rhombohedral Ba2BiO6Ta (at 2 GPa) was studied in G0W0+BSE, where its spectral reflectance at 589 nm equals 17.81 % and its real part of the complex refractive index at 589 nm equals 2.460.